Computed values

crystal; symmetry; system; method; remark; result
Cs3SbO4; Pnma, no. 62; -; r2SCAN and r2SCAN+rVV10; -; highest polar longitudinal optical phonon frequency 746 1/cm
SrHfN2; P4/nmm, no. 129; -; r²SCAN; -; "√⟨u_c²⟩ of Sr at 298 K 0.079 Å; rms vibrational amplitude of strontium in a direction perpendicular to c at 298 K 0.099 Å; √⟨u_c²⟩ of Hf at 298 K 0.060 Å; rms vibrational amplitude of hafnium in a direction perpendicular to c at 298 K 0.059 Å; √⟨u_c²⟩ of N at 298 K 0.093 Å; rms vibrational amplitude of nitrogen in a direction perpendicular to c at 298 K 0.091 Å"
inverse Heusler Fe2CoAl; -; -; PBEsol; -; electrical resistivity at 300 K 12.0 μΩ cm
Ba3(PO4)2; R-3m; -; r²SCAN; -; "√⟨u_c²⟩ of Ba at 298 K 0.082 Å; rms vibrational amplitude of barium in a direction perpendicular to c at 298 K 0.096 Å; √⟨u_c²⟩ of P at 298 K 0.075 Å; rms vibrational amplitude of phosphorus in a direction perpendicular to c at 298 K 0.077 Å; √⟨u_c²⟩ of O at 298 K 0.099 Å; rms vibrational amplitude of oxygen in a direction perpendicular to c at 298 K 0.108 Å"
Rb2O2H2SeCl4; Cmc21, no. 36; -; r²SCAN; -; "frequency-pressure slope of the highest phonon mode -5.2 cm-1/GPa; mode Grüneisen parameter γ of the highest optical phonon -0.02; bulk modulus 15 GPa"
Cu6Zn3As4S12; R3, no. 146; -; r²SCAN; -; "maximum squared thickness-shear coupling factor 0.1 %; maximum e31,f 0.12 C/m²; maximum harvesting FOM (e31,f)²/(ε_0ε_r) 0.14 GPa"
monoclinic NiP2; C2/c; at 300 K; r²SCAN; -; "median velocity of phonons carrying heat along the worst-conducting direction 2.5 km s⁻¹; median relaxation time of heat-carrying phonons along the lowest-κ direction 79 ps"
GaSbO4; I41md, no. 109; -; r²SCAN; without LO-TO splitting; top zone-centre optical mode 800 1/cm